First-principles data

We ran r²SCAN on Ba3InB3O9 (space group R-3, no. 148) and found that its highest phonon frequency ω_max is 1320 cm⁻¹, its maximum ωLO(Γ) is 1313 cm⁻¹, its centroid of the phonon DOS is 452 cm⁻¹, its θD (from mean phonon frequency) is 867 K, its largest phonon band gap is 245 cm⁻¹ and its zero-point vibrational energy is 84.1 meV/atom.